gallium monotelluride (#160) | r2SCAN+rVV10 | heat of formation -0.41 eV/atom; vs expt.: GaTe (C2/m): formation enthalpy = -78 kJ/mol (298 K, calorimetry)
La3CoAlS7 (#173) | r2SCAN meta-GGA | heat of formation -1.94 eV/atom
Ag2IF·H2O (#4) | r2SCAN+rVV10 | heat of formation -0.90 eV/atom
Mg3HgO4 (#65) | r2SCAN meta-GGA | heat of formation -2.16 eV/atom
K2MgH4 (#139) | r2SCAN meta-GGA | heat of formation -0.35 eV/atom
Ruddlesden-Popper Sr3Fe2O6 (I4/mmm) | r2SCAN+U | heat of formation -2.55 eV/atom; vs expt.: formation enthalpy = -684.6 kcal/mol, or -2.699 eV/atom (298 K)
yttrium selenide fluoride (#11) | r2SCAN meta-GGA | heat of formation -3.20 eV/atom
Ba3Ti3O6(BO3)2 (#189) | r2SCAN meta-GGA | heat of formation -3.21 eV/atom
SrCaYRuO6 (Pc) | r2SCAN meta-GGA | heat of formation -2.72 eV/atom
Bi4InSe7 (#164) | r2SCAN+rVV10 | heat of formation -0.44 eV/atom
CaMnSi2O6 (#15) | r2SCAN+U | heat of formation -3.04 eV/atom; vs expt.: formation enthalpy = -2947.2 kJ/mol (clinopyroxene, 298 K)
Hg2Ge2As3P (#5) | r2SCAN+rVV10 | heat of formation 0.01 eV/atom
FeI2 (C2/m) | r2SCAN+U+rVV10 | heat of formation -0.43 eV/atom; vs expt.: FeI2 (P-3m1): formation enthalpy = -0.38 eV/atom (298 K)
Ge4SeS3 (#6) | r2SCAN+rVV10 | heat of formation -0.21 eV/atom
rhombohedral cesium tribromogermanate (#160) | r2SCAN+rVV10 | heat of formation -1.24 eV/atom
Y2Se2S (#63) | r2SCAN meta-GGA | heat of formation -2.26 eV/atom